DFT results

Si at the Σ7 [-111] symmetric tilt boundary with a (321) boundary plane in bcc Mo (one solute atom per 0.93 nm²) was studied in DFT-r2SCAN (remark: only its sign was checked against measurements), where its Rice-Wang change in cleavage work per impurity atom (negative when embrittling), impurity at its minimum-energy site on either cleaved surface equals -0.53 eV and its change in work of separation per unit area (solute at its most stable site on either fracture surface) equals -0.09 J/m2.
Within DFT-PBEsol, P at the Σ5 (310)[001] symmetric tilt grain boundary in fcc Cu (one solute atom per 0.81 nm²) (remark: only its sign in r2SCAN was checked against measurements) is found to have a Rice-Wang change in cleavage work per impurity atom (negative when embrittling), impurity at its minimum-energy site on either cleaved surface of -0.75 eV.